When the removal of one surface atom as PtCl4(g) on Cl-covered Pt(111) at a coverage of 11.2 Cl atoms/nm², starting from the clean surface (0.80 nm^2 surface supercell) is calculated with r2SCAN+rVV10 (remark: not checked against measurements; a rebuilt layer, which a real surface needn't reach; an upper bound), the energy of removal at the most favourable site found, using surface ligands where any are needed is 2.92 eV.

When the reaction CoCp2 → C10H9Co* + H* (by C-H scission; CoCp2 = bis(cyclopentadienyl)cobalt) at a full inhibitor layer of butanethiol (bound by BuSH → C4H9S* + ½ H2; 6.1 per nm²), less one molecule per cell, on bare (111) face of copper (simulation cell cross-section 1.48 nm²) is calculated with r2SCAN+rVV10, the q_B(reacting Cu, TS) from Bader charge analysis is 0.17 e, the q_B(reacting C, TS) from Bader charge analysis is -0.26 e and the q_B(reacting H, TS) from Bader charge analysis is -0.04 e.

We ran transition-state theory on rev-vdW-DF2//r2SCAN+rVV10 on HfCl4 adsorbed on a full inhibitor layer of 2,2,6,6-tetramethyl-3,5-heptanedione (enol) (bound by Hthd → C11H19O2* + ½ H2; 1.3 per nm²), less one molecule per cell, on bare (110) face of tungsten (simulation cell cross-section 1.48 nm²) (remark: not checked against measurements; with estimated vibrations) and found that its Arrhenius activation energy for molecular desorption (250 °C) is 2.85 eV, its log10 k_des (k_des in s⁻¹) for desorption of the intact molecule at 150 °C is -15.7, its log10 k_des (k_des in s⁻¹) for desorption of the intact molecule at 250 °C is -9.2 and its log10 k_des (k_des in s⁻¹) for desorption of the intact molecule at 350 °C is -4.8.

When the aqueous-phase conversion of [VO2(OH)2]⁻ to [VO2(H3SiO4)(OH)]⁻ by H4SiO4 with release of H2O (ligand, in any protonation state: silicate) is calculated with PBE0-D3(BJ)/SMD//B3LYP-D4 with no outer waters (remark: not checked against measurements, and ωB97M-V/SMD's mean absolute error on binding constants is 8.1 log units), the base-10 logarithm of the equilibrium constant at 25 °C is 2.2.